Computed values

DFT-PBEsol run on In2 S2 Se1 (Cc, monoclinic) (remark: without LO-TO splitting) finished: ω_max(Γ) = 342 cm⁻¹
DFT-r2SCAN run on Cu1 H6 Ir1 K2 (P-3m1, trigonal), +1% biaxial strain in the (0001) plane, other dimensions held (remark: without LO-TO splitting) finished: ω_max(Γ) = 1967 cm⁻¹
PET-OMat-S (machine-learned potential) run on Al3 Cu1 Fe2 (P4/mmm, tetragonal), +1.5% uniaxial strain along [110] (remark: without LO-TO splitting) finished: ω_max(Γ) = 372 cm⁻¹
DFT-PBEsol run on Pb2BiNbO6 (P4/mmm) (remark: without LO-TO splitting) finished: ω_max(Γ) = 703 cm⁻¹
DFT-PBEsol run on Ag1 Cu2 Rh1 (Fm-3m, cubic) (remark: without LO-TO splitting) finished: ω_max(Γ) = 216 cm⁻¹
BLYP+D3 run on Hg1 O1 (P3_221, trigonal) (remark: without LO-TO splitting) finished: ω_max(Γ) = 498 cm⁻¹
DFT-PBEsol run on Al2 As1 Bi1 (C222, orthorhombic) (remark: without LO-TO splitting) finished: ω_max(Γ) = 351 cm⁻¹
DFT-HSE06 run on Al3 Rh1 Ru2 (Cmmm, orthorhombic) (remark: without LO-TO splitting) finished: ω_max(Γ) = 350 cm⁻¹
r2SCAN+D3(BJ) run on CaClI (C2/m) (remark: without LO-TO splitting) finished: ω_max(Γ) = 243 cm⁻¹
DFT-PBEsol run on antiperovskite Sr3SnO (Pm-3m), +1.2% biaxial strain in the (001) plane (remark: without LO-TO splitting) finished: ω_max(Γ) = 258 cm⁻¹
DFT-r2SCAN run on Mg2 Sn3 (R-3m, rhombohedral), on the lattice of Mg2In3 (remark: without LO-TO splitting) finished: ω_max(Γ) = 244 cm⁻¹
DFT-r2SCAN run on As4 Ba3 Cu2 Mg2 (P-3m1, trigonal) (remark: without LO-TO splitting) finished: ω_max(Γ) = 290 cm⁻¹